Simulation summary

| Compound | Space group | System | Functional | Maximum distance from Sn to its first-shell neighbors [Å] | Mean lateral strain ε$_{lat}$ [%] |
|---|---|---|---|---|---|
| Pb$_3$SnS$_4$ (lead tin sulfide) | Pmm2 | -2.4% [010] uniaxial strain | rev-vdW-DF2 | 3.233 | 0.803 |